Within r2SCAN, Hf$_2$VSi$_2$Ge (Cmmm) is found to have a density of states within about 0.2 eV of the Fermi level of 0.596 states/eV per atom.
Mg2Lu3In (Cmmm) (on the lattice of Mg2La3In) was studied in PBEsol, where its density of states within about 0.2 eV of the Fermi level equals 0.882 states/eV per atom.
Within r2SCAN, Rb$_2$SrCdAs$_2$ (P$\bar{4}$m2) is found to have a hole mass (harmonic mean over directions) of 0.971 m_e.
CoAu$_5$In$_2$Bi$_2$ (P3m1) (under 1 GPa) was studied in BEEF-vdW, where its theoretical band gap equals 0.00 eV.
palmierite-type Ba$_3$Nb$_2$O$_8$ was studied in r2SCAN, where its mean electron mass equals 0.45 m_e.
BaTl$_2$Se$_2$O$_8$ (R$\bar{3}$m) was studied in HSE06, where its theoretical band gap equals 5.48 eV.
Ba$_2$LaNbO$_6$ (C2/m) (uniaxial strain ∥ [010]: +1.5%) was studied in B1WC, where its theoretical smallest direct gap equals 4.588 eV.
Within PBEsol, MoSbF$_6$ (R$\bar{3}$) (in the unit cell of MoBiF$_6$) is found to have a net moment of 0.38 μB/atom.